DFT results

Formula	Case	Functional	Diagonal element of the isotropic on-site force-constant matrix of C [eV/Å²]
ZnTe	C_Te, q = -2	HSE06	14.9